Simulation summary

r2SCAN with half a core hole predicts that an O atom (neighbours Zn at 2.02 Å (which has 4 O), Zn at 2.03 Å (4 O), Zn at 2.11 Å (4 O), In at 2.23 Å (5 O)) in amorphous In-Zn-O with In:Zn = 1:5 (pristine, quenched model 3, 1 eV broadening, energies calibrated against the measured ZnO peak) (remark: not checked against measurements; a learned potential made the glass) has an O K-edge σ_abs at peak 1 of 3 of 1.05 Mb, a peak absorption cross section at the oxygen K edge (2nd peak out of 3) of 0.93 Mb and an O K-edge XANES peak cross-section (peak 3 of 3) of 0.46 Mb.

r2SCAN with a full core hole predicts that an O atom (neighbours Ga at 1.84 Å (which has 5 O), Zn at 1.95 Å (4 O), Zn at 1.98 Å (4 O), Zn at 2.28 Å (4 O)) in low-density a-InGaZnO4 model with ρ = 5.53 g·cm⁻³ (defect-free, quenched sample 5, rearranged to a lower-energy structure, broadened by 1 eV, energy axis aligned to the experimental ZnO peak) (remark: not checked against measurements; a learned potential made the glass) has an O K-edge σ_abs at peak 1 of 2 of 1.23 Mb and a peak absorption cross section at the oxygen K edge (2nd peak out of 2) of 1.03 Mb.

LAK with a full core hole on r2SCAN geometries predicts that an O atom (neighbours Ga at 1.82 Å (which has 5 O), Ga at 1.91 Å (6 O), In at 2.15 Å (6 O)) in amorphous In-Ga-O with In:Ga = 2:1 (pristine, quenched model 3, 1 eV broadening, energies calibrated against the measured ZnO peak) (remark: not checked against measurements; a learned potential made the glass) has an O K-edge σ_abs at peak 1 of 2 of 0.93 Mb and a peak absorption cross section at the oxygen K edge (2nd peak out of 2) of 0.85 Mb.

r2SCAN with a full core hole gives an O atom (of a hydroxyl; neighbours Ga at 1.93 Å (which has 5 O), Zn at 2.02 Å (5 O), Zn at 2.14 Å (4 O); H at 0.983 Å; 0.98 Å from the defect) at interstitial H (charge +1; as a hydroxyl; nearest metals Zn at 2.3 Å, Ga at 2.6 Å, Ga at 2.6 Å, Zn at 2.6 Å and Zn at 2.7 Å) in amorphous Ga-Zn-O with Ga:Zn = 1:1 (spectral broadening 1 eV, measured ZnO peak used as the energy calibration standard) (remark: not checked against measurements; a learned potential made the glass) an O K-edge σ_abs at peak 1 of 2 of 1.07 Mb and a peak absorption cross section at the oxygen K edge (2nd peak out of 2) of 1.43 Mb.

r2SCAN with half a core hole gives an O atom (neighbours Zn at 1.94 Å (which has 5 O), Zn at 2.01 Å (4 O), In at 2.21 Å (6 O), In at 2.21 Å (5 O); 3.73 Å from the defect) at an O vacancy (charge 0; the missing O was bonded to 1 Ga and 3 Zn; nearest metals Ga at 1.6 Å, Zn at 1.7 Å, Zn at 1.9 Å, Zn at 2.4 Å and Zn at 3.4 Å) in a-InGaZnO (In:Ga:Zn = 2:1:3) (spectral broadening 1 eV, measured ZnO peak used as the energy calibration standard) (remark: not checked against measurements; a learned potential made the glass) an O K-edge σ_abs at peak 1 of 3 of 0.92 Mb, a peak absorption cross section at the oxygen K edge (2nd peak out of 3) of 1.23 Mb and an O K-edge XANES peak cross-section (peak 3 of 3) of 0.45 Mb.

r2SCAN with a full core hole predicts that an O atom (neighbours Ga at 1.91 Å (which has 5 O), In at 2.12 Å (6 O), In at 2.13 Å (5 O); 2.78 Å from the defect) at an O vacancy (charge 0; the missing O was bonded to 1 In and 2 Ga; nearest metals In at 1.5 Å, Ga at 1.8 Å, Ga at 2.5 Å, Ga at 3.4 Å and Ga at 3.7 Å) in amorphous In-Ga-O with In:Ga = 1:5 (spectral broadening 1 eV, measured ZnO peak used as the energy calibration standard) (remark: not checked against measurements; a learned potential made the glass) has an O K-edge σ_abs at peak 1 of 4 of 1.15 Mb, a peak absorption cross section at the oxygen K edge (2nd peak out of 4) of 0.81 Mb, an O K-edge XANES peak cross-section (peak 3 of 4) of 0.66 Mb and an oxygen K-edge X-ray absorption cross section at peak 4 of 4 of 0.55 Mb.

LAK with a full core hole on r2SCAN geometries predicts that an O atom (neighbours Ga at 1.81 Å (which has 4 O), Ga at 1.86 Å (4 O), Zn at 1.99 Å (4 O)) in amorphous Ga-Zn oxide (Ga:Zn = 2:1) (defect-free, quenched sample 6, 1 eV broadening, energy scale calibrated to ZnO's measured peak) (remark: not checked against measurements; a learned potential made the glass) has an O K-edge σ_abs at peak 1 of 2 of 1.34 Mb and a peak absorption cross section at the oxygen K edge (2nd peak out of 2) of 0.38 Mb.